crystal & symmetry & case & theory & remark & result \\
\hline
cubic yttrium oxide & - & nitrogen at the oxygen position (N_O), +2 charge state, S = 1/2, symmetry close to C1 & r2SCAN on HSE06 geometries & - & net unpaired spin on all nitrogen atoms combined 0.69 electrons; net unpaired spin on all oxygen atoms combined 0.27 electrons; net unpaired spin on all yttrium atoms combined 0.04 electrons \\
sinoite (disilicon dinitride oxide) & - & nitrogen on the oxygen site complexed with an oxygen-site vacancy (N_O–V_O), q = 0, S = 1/2, approximate Cs symmetry & r2SCAN on HSE06 geometries & - & net unpaired spin on all nitrogen atoms combined 0.99 electrons; net unpaired spin on all oxygen atoms combined 0.01 electrons; net unpaired spin on all silicon atoms combined 0.00 electrons \\
ZrSiO4 & I41/amd & N on O's site, charge 0, spin 1/2, about Cs symmetry & DD-PBE0 on HSE06 geometries & - & net unpaired spin on all nitrogen atoms combined 0.87 electrons; net unpaired spin on all oxygen atoms combined 0.13 electrons; net unpaired spin on all silicon atoms combined 0.01 electrons; net unpaired spin on all zirconium atoms combined -0.01 electrons \\
beta-silicon nitride & - & silicon-site vacancy (V_Si), q = -3, S = 1/2, approximate Cs symmetry & DD-PBE0 on HSE06 geometries & - & net unpaired spin on all nitrogen atoms combined 0.96 electrons; net unpaired spin on all silicon atoms combined 0.03 electrons \\
rutile tin dioxide & P42/mnm, no. 136 & nitrogen at the oxygen position (N_O), +2 charge state, S = 1/2, symmetry close to C1 & DD-PBE0 on HSE06 geometries & this charge is never the stable one & net unpaired spin on all nitrogen atoms combined 0.80 electrons; net unpaired spin on all oxygen atoms combined 0.20 electrons; net unpaired spin on all tin atoms combined 0.01 electrons \\
zincite (zinc oxide) & - & nitrogen at the oxygen position complexed with a zinc-site vacancy (N_O–V_Zn), 0 charge state, S = 1/2, symmetry close to C1 & PBEsol on HSE06 geometries & this charge is never the stable one & net unpaired spin on all nitrogen atoms combined 0.63 electrons; net unpaired spin on all oxygen atoms combined 0.30 electrons; net unpaired spin on all zinc atoms combined 0.07 electrons \\
quartz (silica) & P3221, no. 154 & nitrogen at the oxygen position complexed with phosphorus at the silicon position (N_O–P_Si), -1 charge state, S = 1/2, symmetry close to C1 & hybrid DFT (HSE06) & this charge is never the stable one & net unpaired spin on all nitrogen atoms combined 0.05 electrons; net unpaired spin on all oxygen atoms combined 0.45 electrons; net unpaired spin on all phosphorus atoms combined 0.49 electrons; net unpaired spin on all silicon atoms combined 0.02 electrons \\
monoclinic zirconia & P21/c, no. 14 & nitrogen at the oxygen position (N_O), 0 charge state, spin-1/2, at the O site with 3 Zr neighbors at an average distance of 2.09 Å, near-C1 symmetry & r2SCAN on HSE06 geometries & this charge is never the stable one & net unpaired spin on all nitrogen atoms combined 0.83 electrons; net unpaired spin on all oxygen atoms combined 0.18 electrons; net unpaired spin on all zirconium atoms combined -0.01 electrons \\
diamond cubic Si & Fd-3m & N on Si's site next to interstitial O, charge 0, spin 1/2, about C1 symmetry & r2SCAN on HSE06 geometries & - & net unpaired spin on all nitrogen atoms combined 0.06 electrons; net unpaired spin on all oxygen atoms combined 0.01 electrons; net unpaired spin on all silicon atoms combined 0.94 electrons \\